First-principles data

cubic SrTiO3 (Pm-3m) with Si on 6.25% of the Ti sites (1.0×10²¹ cm⁻³), periodic array of neutral dopants, at the undoped r2SCAN lattice, no spin-orbit coupling
functional: HSE06 on r²SCAN geometries
remark: not checked against measurements
zone-folding-corrected conduction-band group velocity relative to the undoped band's, at the Fermi level that one electron per dopant would give: 0.97
spectral weight of the unfolded conduction band at the level corresponding to one electron per dopant: 84 %
Si character of the conduction band at the Fermi level corresponding to one electron per dopant: 0.1 %
contribution of the replaced host atom to the conduction band before doping, at the Fermi level for one electron per dopant: 6.1 %

Y-doped cubic SrTiO3 (Pm-3m) with 6.25% of the Sr sites substituted (1.0×10²¹ cm⁻³), without spin-orbit coupling, periodic arrangement of neutral dopant atoms, undoped bulk r2SCAN cell dimensions
functional: LAK on r²SCAN geometries
remark: not checked against measurements; forms that distort the whole host were lower
v_doped/v_undoped (band velocity at the Fermi surface, supercell folding corrected): 0.98
Fermi-surface spectral weight of the unfolded band: 99 %
relative Y weight in the band's Fermi-surface states: 0.3 %
contribution of the replaced host atom to the band at the Fermi surface before doping: 0.1 %

2H-MoTe2 (P63/mmc) substitutionally doped with vanadium to 4.1×10²⁰ cm⁻³ (3.12% of the molybdenum sites), layered bulk, neutral dopants in a periodic supercell, undoped r2SCAN+rVV10 lattice parameters, without SOC
functional: r²SCAN on r²SCAN+rVV10 geometries
remark: not checked against measurements; the mass is rough, as the band is strongly mixed
v_doped/v_undoped (band velocity at the Fermi surface, supercell folding corrected): 0.93

InN (P63mc) with Se on 2.78% of the N sites (8.9×10²⁰ cm⁻³), periodic array of neutral dopants, at the undoped r2SCAN lattice, no spin-orbit coupling
functional: LAK on r²SCAN geometries
remark: not checked against measurements
v_doped/v_undoped (band velocity at the Fermi surface, supercell folding corrected): 1
Fermi-surface spectral weight of the unfolded band: 97 %
relative Se weight in the band's Fermi-surface states: 1.0 %
contribution of the replaced host atom to the band at the Fermi surface before doping: 1.6 %

InSb (space group F-43m) doped with 4.5×10²⁰ cm⁻³ Se occupying 3.12% of the Sb sublattice, periodic dopant array, charge state q = 0, cell fixed to the undoped r2SCAN+rVV10 lattice, no SOC
functional: r2SCAN
remark: not checked against measurements
v_doped/v_undoped (band velocity at the Fermi surface, supercell folding corrected): 1.03
Fermi-surface spectral weight of the unfolded band: 93 %
relative Se weight in the band's Fermi-surface states: 3.4 %
contribution of the replaced host atom to the band at the Fermi surface before doping: 1.4 %

γ-InSe (R3m) with 6.25 % of the Se atoms substituted by As, i.e. 1.1×10²¹ As per cm³, layered bulk, q = 0 dopants in a periodic supercell, site adjacent to 3 In on the −z side of its layer, cell fixed at the host r2SCAN+rVV10 lattice, dopant site 3m, spin-orbit coupling not included
functional: HSE06 on r²SCAN+rVV10 geometries
remark: not checked against measurements; another form is close in energy, and other methods may prefer it; the mass is rough, as the band is strongly mixed
v_doped/v_undoped (band velocity at the Fermi surface, supercell folding corrected): 0.99

Ge-substituted BAs (F-43m, B-site dopant fraction 6.25%, dopant concentration 2.3×10²¹ cm⁻³), without spin-orbit coupling, periodic arrangement of neutral dopant atoms, undoped bulk r2SCAN cell dimensions
functional: TASK on r²SCAN geometries
remark: not checked against measurements
v_doped/v_undoped (band velocity at the Fermi surface, supercell folding corrected): 1
Fermi-surface spectral weight of the unfolded band: 87 %
relative Ge weight in the band's Fermi-surface states: 9.8 %
contribution of the replaced host atom to the band at the Fermi surface before doping: 2.8 %

Zn2SnO4 (P4122) with Hf on 25% of the Sn sites (3.1×10²¹ cm⁻³), periodic array of neutral dopants, at the undoped r2SCAN lattice, no spin-orbit coupling
functional: LAK on r²SCAN geometries
remark: not checked against measurements
zone-folding-corrected conduction-band group velocity relative to the undoped band's, at the Fermi level that one electron per dopant would give: 1.02
spectral weight of the unfolded conduction band at the level corresponding to one electron per dopant: 91 %
Hf character of the conduction band at the Fermi level corresponding to one electron per dopant: 1.7 %
contribution of the replaced host atom to the conduction band before doping, at the Fermi level for one electron per dopant: 5.7 %

AlSb (space group F-43m) doped with 5.4×10²⁰ cm⁻³ Ge occupying 3.12% of the Sb sublattice, periodic dopant array, charge state q = 0, cell fixed to the undoped r2SCAN+rVV10 lattice, no SOC
functional: HSE06 on r²SCAN geometries
remark: not checked against measurements
v_doped/v_undoped (band velocity at the Fermi surface, supercell folding corrected): 1
Fermi-surface spectral weight of the unfolded band: 97 %
relative Ge weight in the band's Fermi-surface states: 3.7 %
contribution of the replaced host atom to the band at the Fermi surface before doping: 2.7 %

cubic SrTiO3 (Pm-3m) with a 3.7% Ce fraction on the Ti sublattice (6.2×10²⁰ cm⁻³), without spin-orbit coupling, periodic arrangement of neutral dopant atoms, undoped bulk r2SCAN cell dimensions
functional: r2SCAN
remark: not checked against measurements; forms that distort the whole host were lower
zone-folding-corrected conduction-band group velocity relative to the undoped band's, at the Fermi level that one electron per dopant would give: 1.01
spectral weight of the unfolded conduction band at the level corresponding to one electron per dopant: 75 %
Ce character of the conduction band at the Fermi level corresponding to one electron per dopant: 0.2 %
contribution of the replaced host atom to the conduction band before doping, at the Fermi level for one electron per dopant: 3.6 %

rutile GeO2 (P42/mnm) doped with Si on 6.25% of the Ge sites (2.2×10²¹ cm⁻³), without spin-orbit coupling, periodic arrangement of neutral dopant atoms, undoped bulk r2SCAN cell dimensions
functional: r2SCAN
remark: not checked against measurements
zone-folding-corrected conduction-band group velocity relative to the undoped band's, at the Fermi level that one electron per dopant would give: 0.99
spectral weight of the unfolded conduction band at the level corresponding to one electron per dopant: 98 %
Si character of the conduction band at the Fermi level corresponding to one electron per dopant: 1.0 %
contribution of the replaced host atom to the conduction band before doping, at the Fermi level for one electron per dopant: 3.3 %